First-principles data

Heusler ScCu2In (Fm-3m), +1% biaxial strain in the (001) plane / CHGNet 0.3.0 (machine-learned potential) / lowest optical phonon at the zone centre (negative if imaginary): 28.77 cm⁻¹
Ga2 Hf1 Ti1 (P4/mmm, no. 123) / LDA / calculated band gap: 0.0 eV
Au1 Sb1 Sr2 (Fm-3m, no. 225) / WC / calculated smallest direct gap: 0.634 eV
CaTiIrIn (F-43m) / r²SCAN / mean electron effective mass: 1.21 m_e